LaFe2In2B (space group P4/mmm) | HSE06 hybrid DFT | lowest optical phonon at the zone centre (negative if imaginary): 67.18 cm⁻¹